Calculated properties

Formula & Space group & Case & Functional & Remark & Result \\
\hline
tetragonal (P42/nmc) phase of Hf$_{0.5}$Zr$_{0.5}$O$_2$ doped with Mg on 3.12% of cation sites, with 1.56% of the O sites vacant for charge compensation & - & clamped to the polar phase's (001) plane at 0% biaxial strain, in its own lowest orientation, one quasi-random Zr16Hf15MgO63 cell & r2SCAN+rVV10 & - & effective coordination number of magnesium 4.5; average bond distance of Mg to its bonded neighbors 2.062 Å; effective coordination number of hafnium 6.4; average bond distance of Hf to its bonded neighbors 2.128 Å; effective coordination number of zirconium 6.5; average bond distance of Zr to its bonded neighbors 2.148 Å \\
amorphous Si$_{36}$O$_{75}$H$_6$ cell representing SiO$_2$ with one OH per six silicon atoms & - & one H2O molecule, at one cell's lowest site, centred 2.35 Å from the nearest atom of the undisturbed glass, closest contact O to H 1.59 Å & r2SCAN+rVV10 & not checked against measurements; the glass is a bond-switching model & solution energy (relative to the free gas, negative if bound) -0.80 eV; ΔZPE of dissolution 0.11 eV \\
amorphous multicomponent oxide with In, Ga and Zn cations in a mole ratio of 5:1:6 & - & Zn atom (neighbours O at 1.92, 1.98 and 1.99 Å; H at 1.71 Å; nearest metal Zn at 3.01 Å; 1.71 Å from the defect) at an O vacancy holding two H (charge +1; as two H on metals; the missing O was bonded to 4 Zn; nearest metals Zn at 1.8 Å, Zn at 1.9 Å, Zn at 1.9 Å, Zn at 2.1 Å and Ga at 3.5 Å) & r²SCAN & a learned potential made the glass; the structure isn't a minimum in HSE06; the isotropic part lacks core polarization; this form is never the stable one in HSE06 & A$_{iso}$(⁶⁷Zn) 17.2 MHz; ⁶⁷Zn HFC tensor principal value of least magnitude 11.9 MHz; ⁶⁷Zn hyperfine coupling A$_{yy}$ (intermediate-magnitude principal value) 12.9 MHz; ⁶⁷Zn hyperfine coupling A$_{zz}$ (largest-magnitude principal value) 26.7 MHz \\
gaseous GaMe3(NMe3) & - & name: trimethyl(trimethylamine)gallium & ωB97X-D3(BJ) & - & E$_{ZPE}$ 6.313 eV \\
Rb$_2$Au$_3$Tl & Pmma, no. 51 & r2SCAN structure, axes a < b < c & r2SCAN + Boltzmann transport with a constant mean free path & this method missed its lab check; the mean Hall coefficient's sign depends on the scattering that is assumed; the bands' parts of the mean Hall coefficient nearly cancel, so unequal scattering could change even its sign; so anisotropic that a polycrystal's value can lie far from the mean & ordinary R$_H$ at 295 K (H ∥ a, low-field limit, negative if electron-like) -129 ×10⁻¹⁰ m³/C; initial slope dρ_H/dB of the ordinary Hall resistivity for B ∥ b at 295 K (negative if electron-like) 64.2 ×10⁻¹⁰ m³/C; ordinary part of the weak-field Hall coefficient at 295 K for H//c (R$_H$ < 0 if electron-like) 35.4 ×10⁻¹⁰ m³/C; orientation-averaged normal Hall coefficient at 295 K (low field, negative for n-type conduction) -9.73 ×10⁻¹⁰ m³/C \\
InGaZnO$_4$ in a low-density amorphous state at 5.24 g/cm³ & - & O atom (neighbours Ga at 1.91 Å (which has 4 O), In at 2.14 Å (5 O), In at 2.25 Å (6 O), In at 2.38 Å (5 O); 2.7 Å from the defect) at an O vacancy holding one H (charge +1; as H on metal; the missing O was bonded to 2 In and 1 Ga; nearest metals Ga at 1.8 Å, In at 2.3 Å, In at 2.4 Å, Ga at 3.3 Å and In at 3.4 Å) & r2SCAN ΔSCF & not checked against measurements; a learned potential made the glass; without the cell's charged background, about 0.2 eV higher per unit of positive charge & ΔE$_B$(O 1s) with respect to the pristine-film O average 0.17 eV \\
amorphous multicomponent oxide with In, Ga and Zn cations in a mole ratio of 3:1:1 & - & In atom (bonded to 5 O at 2.09 to 2.22 Å), defect-free, quenched sample 1 & HSE06 on r2SCAN geometries & such values missed their lab check, which had only other elements; a learned potential made the glass & C_Q(¹¹⁵In) 135 MHz \\
rutile TiO$_2$ with 1.7 substitutions per nm² (2 Cl for one O) on its originally clean (110) facet & - & reaction O(surface) + Cl2(g) → 2 Cl(surface) + 1/2 O2(g), 1.15 nm² cell & HSE06//r2SCAN+rVV10 & not checked against measurements; a rebuilt layer, which a real surface needn't reach; sensitive to the slab's thickness & mean ΔE$_{rxn}$ from zero up to this coverage -0.29 eV \\
amorphous multicomponent oxide with In, Ga and Zn cations in a mole ratio of 4:2:3 & - & In atom (bonded to 5 O; to 6 O without the defect; 2.60 Å from the defect) at an O vacancy (charge +2; the missing O was bonded to 2 In and 2 Ga; nearest metals Ga at 2.3 Å, In at 2.3 Å, Ga at 2.6 Å, In at 2.6 Å and In at 3.4 Å) & r²SCAN & such values missed their lab check, which had only other elements; a learned potential made the glass; the sign means little, as η is near 1 & C_Q(¹¹⁵In) -302 MHz; EFG asymmetry parameter η 0.97 \\
Si & - & In$_{Si}$ defect, net spin 1 μB at charge 0 and 0 μB at charge -1 & DD-r2SCAN & depends on the cell's size; such barriers missed their lab check, and real ones can be far lower & Marcus hole-capture barrier, q = -1 0.12 eV \\
HCOOH* → HCOO* + H* on Rh(111) already carrying 4.0 × 10¹⁴ CH$_3$C/cm² & - & 1.01 nm² cell & rev-vdW-DF2 & - & length of the breaking O-H bond in the transition state 1.44 Å; magnitude of the TS imaginary frequency with the slab atoms held fixed 673 cm^-1; transition-state net Bader charge of the adsorbate -0.38 e; zero-point energy correction to the forward activation energy -0.19 eV \\
W–O bond cleavage in WO$_2$(OH)-OWO$_2$OH (a cluster model of WO$_3$) by HF together with H$_3$O⁺ in aqueous solution & - & 3 further explicit waters, etchant at 1 mol/L, its parts already together, a path on which the metal first binds the new group & ωB97M-V/C-PCM//B3LYP-D4 & this method missed its lab check; the change with temperature is unreliable; the metal has fewer neighbors than in many solids, so may react far more easily than its film; the metal may hold too few waters; ωB97M-V's barriers on metals are below measured ones; forms with a further bridge, which can be much lower, were left out & log10 of the per-bond transition state theory rate in s⁻¹ at 80 °C with 1 M preformed etchant complex 4.7 \\
GaN(10$\bar{1}$0) (clean surface) & - & C atom (in C2H5S; bonded to 3 H and C) of reacted EtSH (split into C2H5S (on Ga) and H (on N)), coverage 1.01 per nm² & HSE06 ΔSCF on r2SCAN+rVV10 geometries & its lab check passed, but had no case like this; other products may be lower & C 1s core ionization energy (relative to the vacuum level of the surface with no adsorbate, calibrated using one experimental peak) 289.55 eV \\
tetragonal GeO$_2$ & - & N$_{O}$ defect, charge -1, no free-carrier scattering, 1e20 defects/cm³, averaged over directions & PBEsol (partly with r2SCAN force constants) + T-matrix and Boltzmann transport & the same calculation in r2SCAN missed its lab check on dopants that give free carriers; the defect's scattering is probably a little low & relative decrease in lattice thermal conductivity κ$_L$ at 300 K 4.2 %; 1/κ$_{defective}$ − 1/κ$_{pristine}$ at 300 K 0.98 m K/kW \\
ZrO$_2$:Al (Pca2₁, 6.25% cation-site substitution, 1.56% of O sites vacant for charge balance) & - & (001) film at -3% biaxial strain, one quasi-random Zr30Al2O63 cell, uniform polarization reversal through the tetragonal structure & HSE06 on r2SCAN+rVV10 geometries & not checked against measurements & switching barrier E$_b$ 56.8 meV per formula unit \\
acetic acid adsorbed on Ir(111), with a quarter layer of O in fcc hollows (2×2) & - & coverage 0.98 per nm², intact & vdW-DF2 & at best metastable, as a reacted form is lower in r2SCAN+rVV10 & d$_{min}$(O_ads-Ir_surf) 2.28 Å \\